{"formula": "TaV3B6", "sg": "Amm2", "xc": "DFT (r2SCAN)", "crystal density [g/cm3]": 7.58, "E_compound − E_competing phases [meV per atom]": 17, "D(E_F) [per eV per atom]": 0.37}
{"formula": "Na3Li3As2", "sg": "Cmce", "xc": "DFT (r2SCAN)", "crystal density [g/cm3]": 2.46, "E_coh [eV/atom]": 2.38}
{"formula": "SrCa(O2)2", "sg": "C2", "xc": "DFT (r2SCAN)", "modulus of rigidity [GPa]": 39, "Young's modulus [GPa]": 102}
{"formula": "Ca3Mg6SnGeSi3", "sg": "P6_3", "xc": "DFT (r2SCAN)", "enthalpy of formation [eV/atom]": -0.4}
{"formula": "In2TiS5", "sg": "P-1", "xc": "r2SCAN+rVV10", "K_0 [GPa]": 57}
{"formula": "K3NiH4Br", "sg": "P4/nmm", "case": "temperature: 300", "xc": "Boltzmann equation in PET-MAD, on a structure that the potential relaxed and DFT didn't", "wave-like tunneling fraction of κ_L at room temperature from the Boltzmann transport equation with a machine learning potential [%]": 16.00, "4ph share of the total scattering rate of heat-carrying phonons at room temperature (phonon BTE with an ML potential) [%]": 16.0, "phonon mean free path at 50% cumulative lattice thermal conductivity at room temperature (BTE, machine-learning potential) [nm]": 10.9, "lattice thermal conductivity along the a axis at room temperature from the Boltzmann transport equation with a machine learning interatomic potential [W/(m·K)]": 1.44, "κ_L along b at room temperature (BTE, MLIP) [W/(m·K)]": 1.44, "MLIP-based BTE lattice thermal conductivity along c at room temperature [W/(m·K)]": 0.95}
{"formula": "Ti2GeO6", "sg": "P4_2/mnm", "xc": "hybrid DFT (HSE06)", "calculated minimum vertical gap between the valence and conduction bands [eV]": 2.98}
{"formula": "LiCm7O12", "sg": "R-3", "xc": "DFT (r2SCAN)", "mean atomic volume [A^3/atom]": 15}
{"formula": "BeB2S4", "sg": "I-4", "xc": "DFT (r2SCAN)", "enthalpy of formation [eV/atom]": -0.7}
{"formula": "BaPb2F6", "sg": "Immm", "xc": "hybrid DFT (HSE06)", "calculated bandgap [eV]": 5.8}
{"formula": "LiVRuSi", "sg": "F-43m", "xc": "r2SCAN, quasi-harmonic to first order", "r2SCAN-calculated average linear thermal expansivity at room temperature [ppm/K]": 7.7, "average linear thermal expansion coefficient from 300 to 1000 K calculated with r2SCAN [ppm/K]": 8.8, "mode-averaged Grüneisen parameter at room temperature calculated with the r²SCAN functional": 1.57, "r2SCAN thermal pressure coefficient at room temperature [MPa/K]": 4.33}
{"formula": "Fe2Ni", "sg": "Immm", "xc": "DFT (r2SCAN)", "crystal density [g/cm3]": 8.16, "E_compound − E_competing phases [meV per atom]": 38, "E_coh [eV/atom]": 4.70, "D(E_F) [per eV per atom]": 0.53}